Simulation summary

At the HSE12s level, VSiC2 [P3m1, trigonal] (+1% axial strain in the [11-20] direction) shows a calculated E_g of 0.00 eV.